Computed values

Al(CH3)3F* on Al-terminated RuAl(100); r2SCAN+rVV10//rev-vdW-DF2 (remark: the same calculation in rev-vdW-DF2 missed its lab check); formation energy (reference phases: Al(s), CH4(g), HF(g), H2(g)) -1.92 eV
adsorbed cyclo[CH(SiCl)CHCHCHCH] on the Si-terminated tetragonal MoSi2(112) surface; RPBE//rev-vdW-DF2 (remark: the same calculation in rev-vdW-DF2 missed its lab check; the surface itself rearranges); ΔE_form (ref. HCl(g), SiH4(g), CH4(g), H2(g)) 5.63 eV
an N vacancy near the interface of Si3N4 on Si(111), 3.6 Å into the amorphous Si3N4 from interface 2, at a site bonded to 3 Si, Fermi level at the VBM of Si, against N2 molecules; hybrid DFT (HSE06) (remark: one site in one model; not converged with the cell's size; not checked against measurements); formation energy for a defect charge of -1 3.72 eV
SiH3SiH2SiH2/NiSi(111) with mixed Ni/Si termination; rev-vdW-DF2 (remark: this method missed its lab check); reaction energy of formation from gaseous SiH4 and gaseous H2 -1.06 eV
Co(Me-amd) adsorbed on Si-terminated CoSi2(111), Me-amd: N,N'-dimethylacetamidinate; rev-vdW-DF2 (remark: this method missed its lab check); formation energy (reference phases: Co(s), CH4(g), NH3(g), H2(g)) 2.47 eV
Ir(CO)3(ads) on Ir(211); r2SCAN+rVV10//rev-vdW-DF2 (remark: the same calculation in rev-vdW-DF2 missed its lab check); formation energy (reference phases: Ir(s), CH4(g), H2O(g), H2(g)) 2.80 eV
CH3CHC/PtSi(011), Si-terminated, axes b < a < c; r2SCAN+rVV10//rev-vdW-DF2 (remark: the same calculation in rev-vdW-DF2 missed its lab check; the surface itself rearranges); reaction energy of formation from gaseous CH4 and gaseous H2 3.68 eV
Ru(cyclo[C(CHCH3)CHCHCHCHCH]) adsorbed on Ru(0001); RPBE//rev-vdW-DF2 (remark: the same calculation in rev-vdW-DF2 missed its lab check); formation energy with Ru(s), CH4(g) and H2(g) as reference states 9.78 eV
AlClF/NiAl(110) with mixed Al/Ni termination; RPBE//rev-vdW-DF2 (remark: the same calculation in rev-vdW-DF2 missed its lab check); formation energy (reference phases: Al(s), HCl(g), HF(g), H2(g)) -3.11 eV
SiHCl2 adsorbed on W(110); rev-vdW-DF2 (remark: this method missed its lab check; some starts fell apart, so it may be short-lived); ΔE_form with HCl, SiH4 and H2 gases as the energy reference -3.83 eV
CHC on Rh(111) with 6.0 preadsorbed CO per nm², 1.01 nm² cell; rev-vdW-DF2 (remark: this method missed its lab check on clean surfaces); reaction energy of formation from gaseous CH4 and gaseous H2 2.68 eV; ΔE_ads relative to the clean surface (positive = weaker adsorption) 0.24 eV
c-CH2CH2CH2CHCHCH/Mo(110); rev-vdW-DF2 (remark: this method missed its lab check); reaction energy of formation from gaseous CH4 and gaseous H2 3.64 eV
CH3CCHCCH3 adsorbed on Al/Rh-terminated RhAl(110); optB88-vdW//rev-vdW-DF2 (remark: the same calculation in rev-vdW-DF2 missed its lab check); reaction energy of formation from gaseous CH4 and gaseous H2 4.70 eV
surface-bound MoO2(NH2) on (001)-oriented, Mo/N-terminated beta-phase Mo2N; r2SCAN+rVV10//rev-vdW-DF2 (remark: the same calculation in rev-vdW-DF2 missed its lab check); formation energy (reference phases: Mo(s), NH3(g), H2O(g), H2(g)) -3.18 eV
O_i defect in amorphous In-Ga-Zn oxide, cation ratio In:Ga:Zn = 1:3:6, at a site where it rests at charge 0 as a peroxide ion, with O bonded to Zn at 1.96 Å, Zn at 1.98 Å, and O bonded to Zn at 2.01 Å, Zn at 2.07 Å, Fermi level at the conduction band minimum, against ½O2; DFT (r2SCAN) (remark: a learned potential made the glass; not checked against measurements, and a related check on crystals missed; a single hole may be bound too weakly; one site in one model); energy of formation for charge state -1 -0.30 eV
F_i defect in amorphous In-Ga-Zn oxide, cation ratio In:Ga:Zn = 1:2:1, at a site where it rests at charge -1 as a fluoride ion, with F bonded to Ga at 2.01 Å, In at 2.40 Å, Fermi level at the conduction band minimum, against ½F2; HISS (remark: a learned potential made the glass; not checked against measurements; one site in one model); energy of formation for charge state -1 -3.71 eV
O_i in amorphous InGaZnO4, at a site where it rests at charge 0 as a peroxide ion, with O bonded to Ga at 2.05 Å, and O bonded to In at 2.15 Å, In at 2.21 Å, In at 2.65 Å, Fermi level at the conduction band minimum, against ½O2; DFT (r2SCAN) (remark: a learned potential made the glass; not checked against measurements, and a related check on crystals missed; a single hole may be bound too weakly; one site in one model); energy of formation for charge state -1 0.31 eV
CH3NC(CH3)NCH adsorbed on Ni(111); RPBE//rev-vdW-DF2 (remark: the same calculation in rev-vdW-DF2 missed its lab check); ΔE_form with CH4, NH3 and H2 gases as the energy reference 6.19 eV
surface-bound SiClI on (210)-oriented HfSi (silicon termination, axial lengths b < c < a); optB88-vdW//rev-vdW-DF2 (remark: the same calculation in rev-vdW-DF2 missed its lab check); ΔE_form (ref. HCl(g), SiH4(g), HI(g), H2(g)) -3.08 eV
TiCp2 adsorbed on Al-terminated Al3Ti(110); rev-vdW-DF2 (remark: this method missed its lab check; a bond is so stretched that an adsorbate may be little more than its pieces; some starts fell apart, so it may be short-lived); formation energy with Ti(s), CH4(g) and H2(g) as reference states 9.58 eV
interstitial O near the interface of SiO2 on Si(001) under 1.5% biaxial compression, 8.1 Å into the Si from interface 1, bonded to 2 Si at charge 0, Fermi level at the VBM of Si, against O2 molecules; DFT (r2SCAN) (remark: one site in one model; not converged with the cell's size; not checked against measurements); formation energy for a defect charge of 0 -2.90 eV
interstitial F in amorphous In-Zn oxide (In:Zn = 1:3), at a site where it rests at charge -1 as a fluoride ion, with F bonded to Zn at 2.03 Å, Zn at 2.09 Å, Zn at 2.26 Å, Fermi level at the conduction band minimum, against ½F2; HSE06 (relaxed in HSE06) (remark: a learned potential made the glass; not checked against measurements; one site in one model); energy of formation for charge state -1 -3.03 eV
CHNH2 adsorbed on Si-terminated ZrSi2(021) (axes c < a < b); rev-vdW-DF2 (remark: this method missed its lab check); ΔE_form with CH4, NH3 and H2 gases as the energy reference 0.66 eV
AlH3F adsorbed on Al/Ir-terminated IrAl(110); rev-vdW-DF2 (remark: this method missed its lab check); formation energy with Al(s), HF(g) and H2(g) as reference states -4.16 eV
SiHI2(ads) on Si-terminated TiSi2(111), C54 phase; r2SCAN+rVV10//rev-vdW-DF2 (remark: the same calculation in rev-vdW-DF2 missed its lab check); ΔE_form with HI, SiH4 and H2 gases as the energy reference -2.45 eV
N on O's site in amorphous In-Ga oxide (In:Ga = 1:5), at an O site originally bonded to Ga at 1.83 Å, Ga at 1.85 Å, In at 2.13 Å, Fermi level at the conduction band minimum, against ½N2 and ½O2; HISS (remark: a learned potential made the glass; not checked against measurements, and a related check on crystals missed; a single hole may be bound too weakly; one site in one model); energy of formation for charge state 0 4.65 eV
Ge vacancy near the interface of SiO2 on relaxed Si0.75Ge0.25(001), 7.9 Å into the Si0.75Ge0.25 from interface 1, at a site bonded to 1 Ge + 3 Si, Fermi level at the VBM of Si0.75Ge0.25, against Ge; DFT (r2SCAN) (remark: one site in one model; not checked against measurements); formation energy for a defect charge of +2 4.30 eV; formation energy for a defect charge of +1 3.82 eV; formation energy for a defect charge of 0 3.77 eV; formation energy for a defect charge of -1 3.99 eV; formation energy for a defect charge of -3 5.68 eV
SiHCH2CHCH2/IrSi(011), Si-terminated, axes b < a < c; rev-vdW-DF2 (remark: this method missed its lab check); ΔE_form with CH4, SiH4 and H2 gases as the energy reference 0.76 eV
interstitial H near the interface of amorphous HfO2 on amorphous In3GaZn2O8, 2.9 Å into the amorphous HfO2 from interface 2, bonded to 1 O at charge +1, bonded to 2 Hf + 1 Zn at charge -1, Fermi level at the VBM of amorphous In3GaZn2O8, against H2 molecules; DFT (r2SCAN) (remark: one site in one model; its depth differs with its charge; not checked against measurements); formation energy for a defect charge of -1 3.26 eV
SiBrCH3* on Si-terminated Mo3Si(110); optB88-vdW//rev-vdW-DF2 (remark: the same calculation in rev-vdW-DF2 missed its lab check; some starts fell apart, so it may be short-lived); ΔE_form (ref. CH4(g), SiH4(g), HBr(g), H2(g)) -1.68 eV
one N atom replacing one O atom in amorphous In-Ga-Zn oxide (In:Ga:Zn atomic ratio 2:2:1), at an O site originally bonded to Zn at 1.91 Å, In at 2.14 Å, In at 2.18 Å, In at 2.25 Å, Fermi level at the conduction band minimum, against ½N2 and ½O2; hybrid DFT (HSE06) (remark: a learned potential made the glass; not checked against measurements, and a related check on crystals missed; one site in one model); energy of formation for charge state +1 5.81 eV; energy of formation for charge state -1 4.37 eV
CCCC adsorbate on γ-phase TiAl(110) with Al termination; r2SCAN+rVV10//rev-vdW-DF2 (remark: the same calculation in rev-vdW-DF2 missed its lab check; the slab's lower magnetic state isn't used); reaction energy of formation from gaseous CH4 and gaseous H2 6.30 eV